First-principles data

Formula; Space group; Case; Theory; Remark; Result
LiCa₂Ge₃; Pnnm; r2SCAN structure, axes c < a < b; PBEsol + Boltzmann transport with a constant mean free path; "the same calculation in r2SCAN missed its lab check; so anisotropic that a polycrystal's value can lie far from the mean; numerically unsure, as it hardly conducts in one direction"; apparent charge-carrier density from the modulus of the mean Hall constant at 295 K 0.790 ×10²² cm⁻³
ScHCl; R-3m; r2SCAN structure; r2SCAN + Boltzmann transport with a constant mean free path; "this method missed its lab check; without dispersion, so weakly bound layers or chains may lie too far apart; so anisotropic that a polycrystal's value can lie far from the mean; numerically unsure, as it hardly conducts in one direction"; apparent charge-carrier density from the modulus of the mean Hall constant at 295 K 0.0957 ×10²² cm⁻³
Zr₅Sn₄; P6₃/mcm; r2SCAN structure; r2SCAN+SOC + Boltzmann transport with a constant mean free path; "the same calculation in r2SCAN missed its lab check; so anisotropic that a polycrystal's value can lie far from the mean"; "apparent charge-carrier density from the modulus of the mean Hall constant at 295 K 1.54 ×10²² cm⁻³; Hall mobility at 295 K divided by the mean free path in nm 1.67 cm2/V·s"
LuPdGa; Pnma; r2SCAN structure, axes b < a < c; LAK + Boltzmann transport with a constant mean free path; "the same calculation in r2SCAN missed its lab check; may not be converged; so anisotropic that a polycrystal's value can lie far from the mean"; "apparent charge-carrier density from the modulus of the mean Hall constant at 295 K 41.3 ×10²² cm⁻³; Hall mobility at 295 K divided by the mean free path in nm 0.109 cm2/V·s"
KB₆; Pm3̄m; r2SCAN structure; r2SCAN + Boltzmann transport with a constant mean free path; this method missed its lab check; "apparent charge-carrier density from the modulus of the mean Hall constant at 295 K 1.78 ×10²² cm⁻³; Hall mobility at 295 K divided by the mean free path in nm 2.00 cm2/V·s"
rock-salt AgF; -; r2SCAN structure; r2SCAN+SOC + Boltzmann transport with a constant mean free path; "the same calculation in r2SCAN missed its lab check; its Fermi surface is small, so slight doping could change this greatly; it has a gap, or nearly one, in some functional, so may be no metal; the lattice has imaginary phonons at 295 K in one or more functionals"; "apparent charge-carrier density from the modulus of the mean Hall constant at 295 K 0.0889 ×10²² cm⁻³; Hall mobility at 295 K divided by the mean free path in nm 1.78 cm2/V·s"
CaGaN; P4/nmm; r2SCAN structure; r2SCAN + Boltzmann transport with a constant mean free path; "this method missed its lab check; so anisotropic that a polycrystal's value can lie far from the mean"; "apparent charge-carrier density from the modulus of the mean Hall constant at 295 K 1.01 ×10²² cm⁻³; Hall mobility at 295 K divided by the mean free path in nm 2.45 cm2/V·s"
WRh₃; P6₃/mmc; r2SCAN structure; HSE06 + Boltzmann transport with a constant mean free path; the same calculation in r2SCAN missed its lab check; "apparent charge-carrier density from the modulus of the mean Hall constant at 295 K 3.50 ×10²² cm⁻³; Hall mobility at 295 K divided by the mean free path in nm 1.63 cm2/V·s"
Cu2Sb; P4/nmm; r2SCAN structure; r2SCAN+SOC + Boltzmann transport with a constant mean free path; the same calculation in r2SCAN missed its lab check; "apparent charge-carrier density from the modulus of the mean Hall constant at 295 K 4.45 ×10²² cm⁻³; Hall mobility at 295 K divided by the mean free path in nm 1.16 cm2/V·s"
Zr3Pd4; R-3; r2SCAN structure; r2SCAN+SOC + Boltzmann transport with a constant mean free path; the same calculation in r2SCAN missed its lab check; "apparent charge-carrier density from the modulus of the mean Hall constant at 295 K 1.50 ×10²² cm⁻³; Hall mobility at 295 K divided by the mean free path in nm 1.95 cm2/V·s"
BaAs₃; C2/m; r2SCAN structure, axes c < b < a; r2SCAN+SOC + Boltzmann transport with a constant mean free path; "the same calculation in r2SCAN missed its lab check; without dispersion, so weakly bound layers or chains may lie too far apart; its Fermi surface is small, so slight doping could change this greatly; it has a gap, or nearly one, in some functional, so may be no metal; so anisotropic that a polycrystal's value can lie far from the mean"; "apparent charge-carrier density from the modulus of the mean Hall constant at 295 K 0.0209 ×10²² cm⁻³; Hall mobility at 295 K divided by the mean free path in nm 7.39 cm2/V·s"
PdTeI; P42/mmc; r2SCAN structure; PBEsol + Boltzmann transport with a constant mean free path; "the same calculation in r2SCAN missed its lab check; without dispersion, so weakly bound layers or chains may lie too far apart; so anisotropic that a polycrystal's value can lie far from the mean"; apparent charge-carrier density from the modulus of the mean Hall constant at 295 K 0.135 ×10²² cm⁻³
LaCu₂Sn₂; P4/nmm; r2SCAN structure; HSE06 + Boltzmann transport with a constant mean free path; the same calculation in r2SCAN missed its lab check; "apparent charge-carrier density from the modulus of the mean Hall constant at 295 K 1.21 ×10²² cm⁻³; Hall mobility at 295 K divided by the mean free path in nm 2.85 cm2/V·s"
YPdZn; P6̄2m; r2SCAN structure; LAK + Boltzmann transport with a constant mean free path; "the same calculation in r2SCAN missed its lab check; so anisotropic that a polycrystal's value can lie far from the mean"; "apparent charge-carrier density from the modulus of the mean Hall constant at 295 K 4.48 ×10²² cm⁻³; Hall mobility at 295 K divided by the mean free path in nm 0.945 cm2/V·s"
TaPt₃; P2₁/m; r2SCAN structure, axes a < b < c; r2SCAN+SOC + Boltzmann transport with a constant mean free path; "the same calculation in r2SCAN missed its lab check; so anisotropic that a polycrystal's value can lie far from the mean"; "apparent charge-carrier density from the modulus of the mean Hall constant at 295 K 1.28 ×10²² cm⁻³; Hall mobility at 295 K divided by the mean free path in nm 1.55 cm2/V·s"
CsCl-type LuAu; -; r2SCAN structure; HSE06 + Boltzmann transport with a constant mean free path; the same calculation in r2SCAN missed its lab check; "apparent charge-carrier density from the modulus of the mean Hall constant at 295 K 8.79 ×10²² cm⁻³; Hall mobility at 295 K divided by the mean free path in nm 0.659 cm2/V·s"
Lu₃Cu₄Si₄; Immm; r2SCAN structure, axes a < b < c; PBEsol + Boltzmann transport with a constant mean free path; "the same calculation in r2SCAN missed its lab check; so anisotropic that a polycrystal's value can lie far from the mean"; "apparent charge-carrier density from the modulus of the mean Hall constant at 295 K 0.757 ×10²² cm⁻³; Hall mobility at 295 K divided by the mean free path in nm 3.03 cm2/V·s"
NbNiGe; Pnma; r2SCAN structure, axes b < a < c; r2SCAN + Boltzmann transport with a constant mean free path; "this method missed its lab check; the bands' parts of the mean Hall coefficient nearly cancel, so unequal scattering could change even its sign; so anisotropic that a polycrystal's value can lie far from the mean"; "apparent charge-carrier density from the modulus of the mean Hall constant at 295 K 16.2 ×10²² cm⁻³; Hall mobility at 295 K divided by the mean free path in nm 0.200 cm2/V·s"
Pt₅Ga₃; Cmmm; r2SCAN structure, axes c < a < b; PBEsol + Boltzmann transport with a constant mean free path; "the same calculation in r2SCAN missed its lab check; the lattice has imaginary phonons at 295 K in one or more functionals; so anisotropic that a polycrystal's value can lie far from the mean"; "apparent charge-carrier density from the modulus of the mean Hall constant at 295 K 2.15 ×10²² cm⁻³; Hall mobility at 295 K divided by the mean free path in nm 1.99 cm2/V·s"
LaPt; Cmcm; r2SCAN structure, axes a < c < b; r2SCAN+SOC + Boltzmann transport with a constant mean free path; the same calculation in r2SCAN missed its lab check; "apparent charge-carrier density from the modulus of the mean Hall constant at 295 K 6.85 ×10²² cm⁻³; Hall mobility at 295 K divided by the mean free path in nm 0.736 cm2/V·s"
CaCu₄P₂; P4₂/mnm; r2SCAN structure; r2SCAN + Boltzmann transport with a constant mean free path; "this method missed its lab check; so anisotropic that a polycrystal's value can lie far from the mean"; "apparent charge-carrier density from the modulus of the mean Hall constant at 295 K 1.00 ×10²² cm⁻³; Hall mobility at 295 K divided by the mean free path in nm 2.04 cm2/V·s"
Rh₈Zn₅B₄; Cmmm; r2SCAN structure, axes c < a < b; r2SCAN + Boltzmann transport with a constant mean free path; "this method missed its lab check; so anisotropic that a polycrystal's value can lie far from the mean"; "apparent charge-carrier density from the modulus of the mean Hall constant at 295 K 3.65 ×10²² cm⁻³; Hall mobility at 295 K divided by the mean free path in nm 0.917 cm2/V·s"
Sr₂Cu₆P₅; I4/mmm; r2SCAN structure; r2SCAN + Boltzmann transport with a constant mean free path; this method missed its lab check; "apparent charge-carrier density from the modulus of the mean Hall constant at 295 K 0.528 ×10²² cm⁻³; Hall mobility at 295 K divided by the mean free path in nm 3.87 cm2/V·s"
La₃Al; Pm3̄m; r2SCAN structure; PBEsol + Boltzmann transport with a constant mean free path; "the same calculation in r2SCAN missed its lab check; the lattice has imaginary phonons at 295 K in one or more functionals"; "apparent charge-carrier density from the modulus of the mean Hall constant at 295 K 8.65 ×10²² cm⁻³; Hall mobility at 295 K divided by the mean free path in nm 0.618 cm2/V·s"